First-principles data

According to r²SCAN+rVV10, the etch step *GaF3 + HCl(g) → *GaF3-Cl + H (on 1 O), where Cl is shared with Ga (HCl splitting its H-Cl bond) on fluorinated β-Ga$_2$O$_3$(010) with 2.9 terminal F and 8.7 μ-F per nm² (1.37 nm² cell) (remark: the surface is metastable, as it has a lower form) has a Ga-Cl distance at the transition state (a bond that the reaction forms) of 2.85 Å, a scissile Cl–H bond length in the transition structure of 1.54 Å and a lower-bound value of the transition structure's imaginary frequency of 291 cm⁻¹.